Calculated properties

pristine (10-10) facet of β-phase Si3N4, surface Si atom (bonded to 3 N, and to N of the adsorbate; 0.4 Å above the adsorbate-free surface's top heavy atom) beside reacted aniline (split into C6H6N (on Si) and H (on N)), adsorbed at an areal density of 0.76/nm²
functional: PBEsol ΔSCF on r2SCAN+rVV10 geometries
remark: its lab check passed, but had no case like this; other products may be lower
binding energy Eb of the silicon 2p3/2 level with respect to the vacuum level of the surface without adsorbates (calibrated to one measured line): 107.59 eV
Si 2p3/2 core-level shift with respect to the substrate line: 0.31 eV

hydroxylated m-ZrO2(-111) slab with 4.5 bridge-bonded OH per nm² of surface, Si atom (bonded to 3 H and Si, and to 2 O of the surface) of intact adsorbed Si2H6, adsorbed at an areal density of 0.75/nm²
functional: r2SCAN ΔSCF on r2SCAN+rVV10 geometries
remark: its lab check passed, but had no case like this; a bond of the surface opens
binding energy Eb of the silicon 2p3/2 level with respect to the vacuum level of the surface without adsorbates (calibrated to one measured line): 104.96 eV

(111) face of silicon whose topmost atoms each carry a single hydrogen atom, surface Si atom (bonded to 3 Si, and to S of the adsorbate; 0.6 Å below the adsorbate-free surface's top heavy atom) beside adsorbed atomic S, adsorbed at an areal density of 0.87/nm²
functional: PBEsol ΔSCF on r2SCAN+rVV10 geometries
remark: its lab check passed, but had no case like this; at best metastable, as a reacted form is lower; a bond of the surface opens
binding energy Eb of the silicon 2p3/2 level with respect to the vacuum level of the surface without adsorbates (calibrated to one measured line): 104.56 eV
Si 2p3/2 core-level shift with respect to the substrate line: 0.43 eV

bare 4H-polytype SiC(11-20), surface Si atom (bonded to 3 C, and to C and Zn of the adsorbate; 0.1 Å below the adsorbate-free surface's top heavy atom) beside reacted ZnEt2 (split into C2H5Zn (on C and Si) and C2H5 (on Si)), adsorbed at an areal density of 0.93/nm²
functional: PBEsol ΔSCF on r2SCAN+rVV10 geometries
remark: its lab check passed, but had no case like this; other products may be lower
binding energy Eb of the silicon 2p3/2 level with respect to the vacuum level of the surface without adsorbates (calibrated to one measured line): 105.59 eV
Si 2p3/2 core-level shift with respect to the substrate line: 0.02 eV

Si0.5Ge0.5(100)-(2×1):Cl with one Cl per dimer atom, Si atom (in H8NSi3; bonded to 3 H and N; one of 2 alike) of reacted trisilylamine (split into ClH8NSi3 (with Cl from the slab, with no bond to the surface) and H (on Ge)), adsorbed at an areal density of 0.82/nm²
functional: r2SCAN ΔSCF on r2SCAN+rVV10 geometries
remark: its lab check passed, but had no case like this; one random arrangement of the alloy; other products may be lower
binding energy Eb of the silicon 2p3/2 level with respect to the vacuum level of the surface without adsorbates (calibrated to one measured line): 106.28 eV
Si 2p3/2 core-level shift with respect to the substrate line: 0.97 eV
Si 2p3/2 BE shift from the substrate line (initial-state part only): -1.22 eV
final-state contribution to the Si 2p3/2 core-level shift relative to the substrate peak: 2.19 eV

monoclinic HfO2(-111) fluorinated to 18.3 F atoms/nm², Si atom (bonded to O and 3 C) of intact adsorbed SiMe3(OMe), adsorbed at an areal density of 0.76/nm²
functional: PBEsol ΔSCF on r2SCAN+rVV10 geometries
remark: its lab check passed, but had no case like this; the surface is metastable, as it has a lower form; a bond of the surface opens
binding energy Eb of the silicon 2p3/2 level with respect to the vacuum level of the surface without adsorbates (calibrated to one measured line): 108.02 eV

α-cristobalite SiO2(101) with 4.9 single silanols per nm², Si atom (in a molecule with no bond to the surface; bonded to 2 O and 2 C) of intact adsorbed SiMe2(OMe)2, coverage 0.61 per nm²
functional: HSE06 ΔSCF on r2SCAN+rVV10 geometries
remark: its lab check passed, but had no case like this
binding energy Eb of the silicon 2p3/2 level with respect to the vacuum level of the surface without adsorbates (calibrated to one measured line): 107.42 eV
Si 2p3/2 core-level shift with respect to the substrate line: -1.27 eV

hydroxyl-covered wurtzite-type ZnO(0001) bearing 5.6 bridge-bonded OH groups per square nanometer, Si atom (in H8NSi3; bonded to 2 H and N, and to O of the surface; Si-N 1.80 Å, Si-surface O 1.60 Å) of reacted trisilylamine (split into H8NSi3 (on O and Zn) and H (on Zn)), adsorbed at an areal density of 0.92/nm²
functional: HSE06 ΔSCF on r2SCAN+rVV10 geometries
remark: its lab check passed, but had no case like this; the slab has an unscreened polarization field; the slab's own field lowers the top's lines by roughly 0.2 eV against the substrate's; other products may be lower
binding energy Eb of the silicon 2p3/2 level with respect to the vacuum level of the surface without adsorbates (calibrated to one measured line): 104.46 eV

clean TiN(100) surface, Si atom (in C2H6ClSi; bonded to 2 C and Cl, and to Ti of the surface) of reacted SiMe2Cl2 (split into C2H6ClSi (on Ti) and Cl (on Ti)), adsorbed at an areal density of 0.86/nm²
functional: RPBE ΔSCF on r2SCAN+rVV10 geometries
remark: its lab check passed, but had no case like this; other products may be lower
Si 2p3/2 binding energy (referenced to the Fermi level, calibrated to one measured line): 100.13 eV

pristine (010) facet of β-phase Ga2O3, Si atom (in C4H12N2Si; bonded to 2 N, and to 2 O of the surface) of reacted SiH(NMe2)3 (split into C4H12N2Si (on Ga and O), H (on Ga) and C2H6N (on Ga)), adsorbed at an areal density of 0.73/nm²
functional: PBEsol ΔSCF on r2SCAN+rVV10 geometries
remark: its lab check passed, but had no case like this; the surface is metastable, as it has a lower form; other products may be lower
binding energy Eb of the silicon 2p3/2 level with respect to the vacuum level of the surface without adsorbates (calibrated to one measured line): 107.93 eV

clean C54-TiSi2(001), surface Si atom (bonded to Si and 3 Ti, and to N of the adsorbate; 0.1 Å above the adsorbate-free surface's top heavy atom) beside intact adsorbed SiH2(NHtBu)2, adsorbed at an areal density of 0.64/nm²
functional: PBEsol ΔSCF on r2SCAN+rVV10 geometries
remark: its lab check passed, but had no case like this; the thin slab distorts; the surface is metastable, as it has a lower form; at best metastable, as a reacted form is lower
Si 2p3/2 binding energy (referenced to the Fermi level, calibrated to one measured line): 99.74 eV
Si 2p3/2 core-level shift with respect to the substrate line: 0.58 eV

clean NiSi(010) slab (Miller indices referred to the Pnma cell with b shortest), surface Si atom (bonded to 4 Ni and Si, and to N of the adsorbate; 0.2 Å above the adsorbate-free surface's top heavy atom; one of 2 alike) beside intact adsorbed Zr(NEtMe)4, adsorbed at an areal density of 0.44/nm²
functional: RPBE ΔSCF on r2SCAN+rVV10 geometries
remark: its lab check passed, but had no case like this; the thin slab distorts; the surface is metastable, as it has a lower form; partly dissociated, with a bond stretched by over 18%
Si 2p3/2 binding energy (referenced to the Fermi level, calibrated to one measured line): 99.77 eV
Si 2p3/2 core-level shift with respect to the substrate line: 0.10 eV

clean GaN(10-10) surface, Si atom (in H7NSi3; bonded to 2 H and N, and to N of the surface; one of 2 alike) of reacted trisilylamine (split into H7NSi3 (on N) and 2 × H (on Ga)), adsorbed at an areal density of 1.01/nm²
functional: r2SCAN ΔSCF on r2SCAN+rVV10 geometries
remark: its lab check passed, but had no case like this; other products may be lower
binding energy Eb of the silicon 2p3/2 level with respect to the vacuum level of the surface without adsorbates (calibrated to one measured line): 106.56 eV

clean bixbyite In2O3(111) surface, Si atom (in Cl2HSi; bonded to H and 2 Cl, and to O of the surface) of reacted SiHCl3 (split into Cl2HSi (on O) and Cl (on In)), adsorbed at an areal density of 0.56/nm²
functional: HSE06 ΔSCF on r2SCAN+rVV10 geometries
remark: its lab check passed, but had no case like this; other products may be lower
binding energy Eb of the silicon 2p3/2 level with respect to the vacuum level of the surface without adsorbates (calibrated to one measured line): 108.33 eV

pristine Pd(111), Si atom (in C6H18N3Si; bonded to 3 N, and to 2 Pd of the surface) of reacted SiH(NMe2)3 (split into C6H18N3Si (on Pd) and H (on Pd)), adsorbed at an areal density of 0.95/nm²
functional: RPBE ΔSCF on r2SCAN+rVV10 geometries
remark: its lab check passed, but had no case like this; other products may be lower
Si 2p3/2 binding energy (referenced to the Fermi level, calibrated to one measured line): 100.84 eV

bare Ta(110), Si atom (in H3NSi3; bonded to H, N and Si, and to 3 Ta of the surface; one of 2 alike) of reacted trisilylamine (split into H3NSi3 (on Ta) and 6 × H (on Ta)), coverage 0.81 per nm²
functional: r2SCAN ΔSCF on r2SCAN+rVV10 geometries
remark: its lab check passed, but had no case like this; other products may be lower
Si 2p3/2 binding energy (referenced to the Fermi level, calibrated to one measured line): 99.70 eV